{"compound": "hexagonal BN", "system": "defect pair of a carbon-for-boron substitution and a carbon-for-nitrogen substitution, at the measured lattice, charge +1, spin 1/2, about C2v symmetry, nucleus: N with 1 C at 1.36 Å and 2 B at 1.48 to 1.51 Å, 2.41 Å from the atom with the most spin, mean of 2 alike", "method": "r2SCAN on HSE06 geometries", "remark": "in a test radical the isotropic part was over 25% off the all-electron value", "¹⁴N isotropic hyperfine coupling constant [MHz]": 4.14, "axial part b of the ¹⁴N hyperfine interaction (A∥ = a_iso + 2b) [MHz]": 3.78}